First-principles data

formula  case  method  remark  dissociation energy at 0 K [eV]
gas-phase dissociation YH(OEt)2⁻ → YH(OEt)⁻ + OEt  -  ωB97M-V//ωB97X-D3(BJ)  not checked against measurements; a structure keeps a stray imaginary mode  4.57
gas-phase dissociation SiCl3(OMe)⁻ → SiCl2(OMe)⁻ + Cl  -  ωB97M-V//ωB97X-D3(BJ)  not checked against measurements  2.53
rearranged CClBr3⁺ → CBr3⁺ + Cl (gas phase)  -  ωB97M-V//ωB97X-D3(BJ)  not checked against measurements; the ion is at best metastable  0.61
loss of Cl⁻ from gaseous HfCl(OH)⁻ to give Hf(OH)  -  ωB97M-V//ωB97X-D3(BJ)  not checked against measurements  2.31
the gas-phase dissociation O2CH⁺ (rearranged) → HCO + O⁺  parent molecule: the neutral radical of the formato ligand  ωB97M-V//ωB97X-D3(BJ)  not checked against measurements; unsure, as CCSD(T) disagrees  10.61
gas-phase dissociation CHF=CF⁺ → C2HF⁺ + F  parent molecule: 1,2-difluorovinyl radical  ωB97M-V//ωB97X-D3(BJ)  not checked against measurements; a ground state's spin is unsure  3.73
reaction TiF2(OH)⁺(g) → TiF(OH)(g) + F⁺(g)  -  ωB97M-V//ωB97X-D3(BJ)  not checked against measurements  15.03
the gas-phase dissociation GeF3Cl⁻ → GeF2Cl⁻ + F  -  ωB97M-V//ωB97X-D3(BJ)  not checked against measurements  3.05
gas-phase dissociation CH2FCF3⁻ (much stretched) → CF3⁻ + CH2F  parent molecule: 1,1,1,2-tetrafluoroethane  ωB97M-V//ωB97X-D3(BJ)  not checked against measurements; the ion is at best metastable  1.79
dissociation of GaF2Cl⁻ into GaF2⁻ and Cl in the gas phase  -  ωB97M-V//ωB97X-D3(BJ)  not checked against measurements  3.03
gas-phase dissociation HfF(NMe2)⁻ → HfF + NMe2⁻  -  ωB97M-V//ωB97X-D3(BJ)  not checked against measurements  3.67
gas-phase dissociation WO2(OH)(OtBu)⁺ → WO2(OtBu) + OH⁺  -  ωB97M-V//ωB97X-D3(BJ)  not checked against measurements  8.12
gas-phase dissociation S(OH)(OEt)⁻ (rearranged) → S(OH)⁻ + OEt  -  ωB97M-V//ωB97X-D3(BJ)  not checked against measurements; a structure keeps a stray imaginary mode  2.29
gas-phase dissociation W(tBu)Cl5⁺ (rearranged) → WCl5 + tBu⁺  -  ωB97M-V//ωB97X-D3(BJ)  not checked against measurements  0.49
the gas-phase dissociation IrCp(CO)(SMe2)⁻ (in loosely held pieces) → Ir(CO)(SMe2) + Cp⁻  -  ωB97M-V//ωB97X-D3(BJ)  not checked against measurements; the ion is at best metastable; a dipole-bound anion wouldn't show in this basis  1.58
gas-phase dissociation GaMe(iPr)⁺ → Ga(iPr) + CH3⁺  -  ωB97M-V//ωB97X-D3(BJ)  not checked against measurements  5.40
reaction NbO(NH2)3⁺(g) → Nb(NH2)3(g) + O⁺(g)  -  ωB97M-V//ωB97X-D3(BJ)  not checked against measurements  12.82
the gas-phase dissociation ZrCpH3⁺ (rearranged) → ZrH3⁺ + Cp  -  ωB97M-V//ωB97X-D3(BJ)  not checked against measurements  4.83
gas-phase dissociation InMeEt⁻ → InEt⁻ + CH3  -  ωB97M-V//ωB97X-D3(BJ)  not checked against measurements  2.26
dissociation of Si(SiH3)Cl⁻ into Si(SiH3)⁻ and Cl in the gas phase  -  ωB97M-V//ωB97X-D3(BJ)  not checked against measurements  4.31
reaction SnFBr⁺(g) → SnBr(g) + F⁺(g)  -  ωB97M-V//ωB97X-D3(BJ)  not checked against measurements  12.36
gas-phase dissociation SnMe3(NCO)⁺ → SnMe2(NCO) + CH3⁺  -  ωB97M-V//ωB97X-D3(BJ)  not checked against measurements  3.51
the gas-phase dissociation V(NH2)3⁻ → V(NH2)2⁻ + NH2  -  ωB97M-V//ωB97X-D3(BJ)  not checked against measurements; a ground state's spin is unsure  3.68
the gas-phase dissociation MoCl4(OiPr)⁻ → MoCl4 + OiPr⁻  -  ωB97M-V//ωB97X-D3(BJ)  not checked against measurements  4.34